Ca7H12Cl2 [P-6] by HSE06 hybrid DFT => computed electronic band gap 4.8 eV
orthorhombic SrAg2SiSe4 [I222, no. 23] by HSE06 hybrid DFT => computed electronic band gap 1.0 eV
tetragonal Y2PtN2 [I4/mmm, no. 139] by HSE06 hybrid DFT => computed electronic band gap 0.0 eV
Mn3Ga2O8 [C2/m] by HSE06 hybrid DFT => computed electronic band gap 3.1 eV
monoclinic RhTa7Nb7ReO40 [Cm, no. 8] by r2SCANh => computed electronic band gap 1.8 eV
tetragonal Ba2SrUO6 [I4/mmm, no. 139], ISPIN = 1 by HSE06 hybrid DFT => computed electronic band gap 4.2 eV
monoclinic Ba2Be2ZrO6 [C2/m, no. 12] by HSE06 hybrid DFT => computed electronic band gap 6.0 eV
OsSeS [P213] by HSE06 hybrid DFT => computed electronic band gap 0.6 eV